Simulation summary

Calculations on the reaction Ir(EtCp)(chd)* + O* → Ir(cyclo[C(CHCH3)CHCHCHCH])(chd)* + OH* on Ir(111) precovered with 5.0 O per nm² (1.61 nm² cell, chd: 1,3-cyclohexadiene) with rev-vdW-DF2 (remark: this method missed its lab check on clean surfaces' barriers; an adsorbed state may be short-lived) yield a transition-state energy relative to the separately adsorbed reactants of 1.19 eV.
Calculations on the surface step NH₃* + F* → NH₂* + HF* on the (100) face of rhodium with rev-vdW-DF2 (remark: this method missed its lab check; a lower minimum lies just before the saddle) yield a transition-state energy relative to the separately adsorbed reactants of 0.63 eV.